First-principles data

- monoclinic ZnGaInO4 (space group #10), oxygen–indium divacancy, Ga and Zn ordered in rows, charge 0, spin 1/2, on the In site with 6 O at a mean 2.19 Å and the O site with 3 In and 1 Zn at a mean 2.12 Å, about Cs symmetry, nucleus: In with 6 O at 2.15 to 2.21 Å, 3.82 Å from the atom with the most spin: HSE06 (remark: the isotropic part lacks core polarization) A_iso(¹¹⁵In) -2.15 MHz, anisotropic ¹¹⁵In hyperfine interaction constant b (A∥ = a + 2b) 0.39 MHz
- Si22C22O33H66 model of organosilicate glass (SiCOH) with a methyl-to-silicon ratio of 1, one Xe atom, at one cell's bottleneck, centred 0.87 Å from the nearest atom of the undisturbed glass, closest contact Xe to H 2.90 Å: PBE0-D3(BJ) on r²SCAN+rVV10 geometries (remark: not checked against measurements; the glass is a bond-switching model; a lower path may be missing) bottleneck energy of the easiest permeation path through the glass, relative to the permeant in vacuum 0.46 eV, bottleneck energy of the easiest diffusion path through the glass, relative to the most stable site 0.78 eV
- reaction Al(CH3CH(CH2)CH3)3Cl* + Ti(N(CH3)2)2Cl* → Ti(CH3CH(CH2)CH3)(N(CH3)2)2Cl* + Al(CH3CH(CH2)CH3)2Cl* on Al-terminated γ-TiAl(110): rev-vdW-DF2 Al–C distance in the transition state, breaking bond 2.38 Å, C-Ti separation at the saddle point for the nascent bond 2.46 Å, imaginary frequency of the transition state (magnitude, rigid slab) 216 cm^-1, Q_ads^TS (Bader, net) -1.32 e, zero-point energy correction to the forward activation energy 0.02 eV
- Si0.5Ge0.5(100)-(2×1), with one H on each dimer atom, etch step (*Ge)2Si(OH)2 + H2O(g) → (*Ge)Si(OH)3 + *GeH (H2O breaking the Si-Ge back bond; once the site has reacted with 1 H2O), at the Si that starts bonded to O at 1.64, O at 1.65, Ge at 2.38 and Ge at 2.39 Å, whose 2.38 Å bond breaks, 1.22 nm² cell: r²SCAN+rVV10 (remark: one random arrangement of the alloy) Si–O distance of the newly created bond at the product geometry 1.64 Å, Ge–H distance of the newly created bond at the product geometry 1.54 Å
- gas-phase insertion pathway from MoO2F2 + SiH2 to MoO2(SiH2F)F: PW6B95-D3(BJ)//ωB97X-D3(BJ) (remark: the same calculation in ωB97M-V missed its lab check on transition metals' reaction enthalpies; a species has a lower, rearranged form) enthalpy of reaction at 298 K -238.4 kJ mol⁻¹
- Zn/Si co-doped rocksalt GaN with 4.17% Zn and 4.17% Si on the cation sites, stress-free, one quasi-random Ga44Zn2Si2N48 cell: r²SCAN+rVV10 average QTAIM atomic charge of Ga 1.76 e, average QTAIM atomic charge of Si 3.10 e, average QTAIM atomic charge of Zn 1.23 e, average QTAIM atomic charge of N -1.80 e
- 3C-SiC (space group #216), K interstitial: r²SCAN with HSE06 band edges (remark: a lower state may be missing) (+1/0) donor level above the valence band 2.09 eV, donor ionization energy (+1/0) 0.14 eV
- the aqueous cleavage of the Nb-O bond of NbO(OH)2-ONbO(OH)2 (a cluster model of Nb2O5) by HF2⁻, 3 further explicit waters, etchant at 1 mol/L, a path on which the metal first binds the new group: r²SCAN-D4/SMD//B3LYP-D4 (remark: this method missed its lab check; the change with temperature is unreliable; the metal has fewer neighbors than in many solids, so may react far more easily than its film; the metal may hold too few waters; ωB97M-V's barriers on metals are below measured ones; forms with a further bridge, which can be much lower, were left out) base-10 logarithm of the per-bond Eyring rate in s⁻¹ at 80 °C and an etchant concentration of 1 mol L⁻¹ 6.7
- gas-phase dissociation TaCl4(OPh)⁻ → TaCl3(OPh)⁻ + Cl: ωB97M-V//ωB97X-D3(BJ) (remark: not checked against measurements; far from the other functionals; spin-contaminated) ΔE_diss(0 K) 4.35 eV
- pristine (100) surface of TiN, reaction [C2H3O2]* + MoCp2H2 → H* + [C2H3O2]MoH(C5H5)2* (MoCp2H2 = bis(cyclopentadienyl)dihydridomolybdenum) at a full inhibitor layer of acetic acid (bound by AcOH → C2H3O2* + ½ H2; 5.6 per nm²), less one molecule per cell,, 1.78 nm² cell: optB88-vdW//r²SCAN+rVV10 (remark: not checked against measurements; a spectator ligand has slipped on or left its metal) reaction energy from the separated reactants to the adsorbed products 1.23 eV
- CH4_ads on ruthenium (10-11): detailed balance with unit sticking on rev-vdW-DF2 (remark: this method missed its lab check on binding energies) log10 k_des(200 °C) in s⁻¹ 11.5, log10 k_des(300 °C) in s⁻¹ 11.6, log10 k_des(400 °C) in s⁻¹ 11.7
- formation of RhOCl(PF3) and N2 from RhCl(PF3) and N2O by gas-phase O-atom transfer: ωB97M-V//ωB97X-D3(BJ) Eckart tunneling coefficient of the highest-lying transition state at 100 °C 1.3, Eckart tunneling coefficient of the highest-lying transition state at 200 °C 1.1, Eckart tunneling coefficient of the highest-lying transition state at 300 °C 1.1, Eckart tunneling coefficient of the highest-lying transition state at 400 °C 1.1
- the gas-phase dissociative ionization e⁻ + Ir(CNMe) → Ir⁺ + CNMe + 2 e⁻, CNMe: methyl isocyanide: CCSD(T)//ωB97X-D3(BJ) (remark: not checked against measurements; a large triples correction; a ground state's spin is unsure) thermodynamic energy threshold E_thr at 0 K 11.43 eV
- aqueous Sn-O scission with F⁻ as the etching species (Sn(OH)3-OSn(OH)3 cluster for SnO2), 4 further explicit waters, etchant at 1 mol/L, a path on which the metal first binds the new group: PBE0-D3(BJ)/SMD//B3LYP-D4 (remark: this method missed its lab check; the change with temperature is unreliable; the metal has fewer neighbors than in many solids, so may react far more easily than its film; the metal may hold too few waters; ωB97M-V's barriers on metals are below measured ones; forms with a further bridge, which can be much lower, were left out) base-10 logarithm of the per-bond Eyring rate in s⁻¹ at 80 °C and an etchant concentration of 1 mol L⁻¹ 5.6
- ferroelectric orthorhombic HfO2, Cu replacing Hf: G₀W₀@r²SCAN + r²SCAN relaxation energies (remark: less sure for a partly filled d or f shell; the carriers may be the host's own; a charge may not be stable; the host's gap may be too narrow; not converged with the cell's size; not checked against measurements) (+4/+3) transition level above the valence band 0.12 eV
- α-quartz SiO2 (space group #154), H interstitial next to C replacing O, charge +1, atom: Si with 3 O at 1.59 to 1.61 Å and 1 C at 1.87 Å, 1.9 Å from the defect: r²SCAN ground-state partial charge on silicon from Bader analysis 3.16 e, Bader charge difference Δq of Si (defective minus pristine crystal) -0.07 e
- bare (111) face of copper, RuO4 adsorbed on a full inhibitor layer of (dimethylamino)dimethyl(octyl)silane (bound by SiMe2(nOct)(NMe2) → SiC12H28N* + ½ H2; 1.3 per nm²), 1.48 nm² cell, gas at 10 Pa: transition-state theory on r²SCAN+rVV10 (remark: not checked against measurements; with estimated vibrations) lg θ_eq for molecular adsorption at 250 °C, with no reactions considered 0.0
- SiHN(CH3)2(ads) → SiN(CH3)2(ads) + H(ads) on Ni-terminated δ-Ni2Si(100) (axes b < a < c): harmonic transition-state theory on rev-vdW-DF2 (remark: this method missed its lab check on barriers) log10 of the rate constant of the forward reaction in s⁻¹ at 200 °C 10.9, log10 of the rate constant of the forward reaction in s⁻¹ at 300 °C 11.4, log10 of the rate constant of the forward reaction in s⁻¹ at 400 °C 11.7, log10 of the reverse rate constant in s⁻¹ at 300 °C, per site at unit coverages 12.8
- gaseous HfCl3(NC4H8)⁺, doublet, cation of: trichloro(pyrrolidino)hafnium: ωB97X-D3(BJ) zero-point energy E_ZP 3.315 eV
- gas-phase dissociative ionization e⁻ + SeH(vinyl) → SeH + C2H3⁺ + 2 e⁻: r²SCAN-D4//ωB97X-D3(BJ) (remark: not checked against measurements) thermodynamic energy threshold E_thr at 0 K 11.72 eV
- gaseous CoClBr2, name: dibromochlorocobalt: ωB97X-D3(BJ) zero-point energy E_ZP 0.084 eV
- gaseous CuCp(CNMe)⁻, doublet, anion of: (cyclopentadienyl)(methyl isocyanide)copper: ωB97X-D3(BJ) (remark: the ion is at best metastable) shortest Cu–C bond length (central atom to ligand) 1.868 Å, longest Cu(center)–C(ligand) distance 2.873 Å, carbon–copper–cyclopentadienyl angle 155 degrees
- a single Mo adatom at a B step (with a triangular microfacet) of Ir(111): r²SCAN+rVV10 (remark: this method missed its lab check on barriers) upper-terrace surface diffusion activation energy, hop mechanism 0.584 eV, hopping barrier for interlayer transport down the step, measured from the upper-edge site 0.573 eV, ΔE_ES for the hopping mechanism, E_TS(descent) − E_TS(terrace) 0.170 eV, step-down diffusion barrier via atomic exchange, relative to the upper-edge site 0.310 eV, ES barrier for descent by exchange, E_saddle(step) − E_saddle(terrace) -0.093 eV
- reaction HfF3(NH3)(g) + e⁻ → HfF2(NH3)⁺(g) + F⁻(g) + e⁻: PBE0-D3(BJ)//ωB97X-D3(BJ) (remark: not checked against measurements) thermodynamic energy threshold E_thr at 0 K 9.30 eV
- Co segregant at the Ti-terminated Ru(0001)/TiN(111) coincidence interface, one solute atom per 1.01 nm², matched at 16:13 surface cells, rotated by 13.9°, TiN strained by 0.3% and 0.3%: GGA-PBEsol (remark: not checked against measurements; an idealized interface, with no sites tried inside the TiN) E_seg at the most favorable segregation site, relative to a substitutional site in bulk Ru (negative if bound) -0.42 eV
- β-Ga2O3 (space group C2/m), Hf on Ga's site, charge +1, on the Ga site with 6 O at 1.94 to 2.07 Å, atom: Ga with 6 O at 1.92 to 2.13 Å, 3.1 Å from the defect: r²SCAN ΔSCF (remark: such values missed their lab check, which had only other elements) Ga 2p BE shift referenced to the same crystallographic site in the pristine host 0.48 eV, Ga 2p core-level shift with respect to the site-averaged pristine bulk value 0.43 eV, initial-state contribution to the Ga 2p core-level shift relative to the same site in the perfect crystal 0.49 eV, core-hole screening component of the gallium 2p XPS chemical shift vs. the same crystallographic site in the defect-free crystal -0.01 eV
- hexagonal NbN (space group #187), Ru hopping between interstitial positions: r²SCAN ruthenium Bader net charge in the minimum-energy state -0.42 e, Ru magnetic moment in the lowest-energy configuration 0.0 Bohr magnetons, relaxation volume in the lowest-energy state 22.8 Å^3, shortest Ru–N interatomic distance in the most stable configuration 1.91 Å, shortest Ru–Nb interatomic distance in the most stable configuration 2.29 Å
- 5-layer stack of MoS2 in AbA CaC AbA BaB AcA stacking, sites lettered from the bottom, anions in capitals: optB86b-vdW (remark: not checked against measurements) a (constrained to the monolayer lattice constant a_ML) 3.161 Å, binding energy per pair of adjacent layers 25.25 meV Å⁻², out-of-plane potential difference (top minus bottom, in vacuum) -59.4 mV, 2D electric polarization along the upward surface normal -0.526 pC/m
- amorphous Si3N4 with 4.3 NH2 and 4.3 NH per nm², H2O adsorbed on a full inhibitor layer of HCOOH (bound by HCOOH + NH2* → CHO2* + NH3; 4.3 per nm²), 1.16 nm² cell: HSE06-D3(BJ)//r²SCAN+rVV10 (remark: r2SCAN+rVV10 missed its lab check on layers' densities and losses; one patch of a glass that a learned potential made; the slab has a lower form) molecular E_ads, negative for exothermic adsorption -0.48 eV
- gaseous SiCl3OCH(CH2N(CH3)2)(CH3), 10 Pa in 100 Pa of N2: unimolecular rate theory on ωB97M-V//PBE0-D3(BJ) (remark: this method missed its lab check on main-group rates; faster routes may be missing) log10(k_tot/s⁻¹) for one-step unimolecular decomposition at 100 °C -18.1, log10(k_tot/s⁻¹) for one-step unimolecular decomposition at 200 °C -11.2, log10(k_tot/s⁻¹) for one-step unimolecular decomposition at 300 °C -6.7, log10(k_tot/s⁻¹) for one-step unimolecular decomposition at 400 °C -3.5, T_dec (total one-step unimolecular decomposition rate = 0.01 s⁻¹) 455 °C
- bare W(110), reaction [C4H9N]H* + Hf(NMe2)4 → [C4H9N]Hf(NMe2)3* + HNMe2 (Hf(NMe2)4 = tetrakis(dimethylamido)hafnium) at a full inhibitor layer of butylamine (bound by BuNH2 → C4H10N* + ½ H2; 6.1 per nm²), less one molecule per cell,, 1.48 nm² cell, gas at 10 Pa: transition-state theory on optB88-vdW//r²SCAN+rVV10 (remark: not checked against measurements; from a constrained structure, not a true saddle; the final products' energy is unknown; with estimated vibrations) log10 of the net rate per site in s⁻¹ at 150 °C, ignoring competing reactions -84.4, log10 of the net rate per site in s⁻¹ at 250 °C, ignoring competing reactions -69.6, log10 of the net rate per site in s⁻¹ at 350 °C, ignoring competing reactions -59.5
- NH2 on a distorted clean cubic TaN(100) surface, coverage 0.65 per nm², intact: vdW-DF2 (remark: the thin slab distorts; the surface is metastable, as it has a lower form) shortest bond length between an N atom of the adsorbate and an Ta atom of the surface 2.29 Å